Calculated properties

At the PBEsol at r2SCAN's lattice level, C on Si's site next to Sn on Si's site in alpha-quartz SiO2 (space group P3221) (charge 0, C1 symmetry, local vibrational mode: the 3rd highest of 5, in a phonon gap) (remark: its lab check passed, but had no case like this; the structure may be metastable in r2SCAN) shows a harmonic frequency ω of 975 cm-1.
According to rev-vdW-DF2, the band of the rock of AsH2 bonded to Ge (one mode per cell) at the reacting site after the step AsH3(g) → AsH2* + H* (at the two atoms of one dimer (bare Ge and bare Ge)) on Si(001)-(2×1) slab with the remaining surface sites passivated by hydrogen (simulation cell of 2.4 nm²) (remark: the product may have lower forms) has a harmonic frequency ω of 591 cm-1.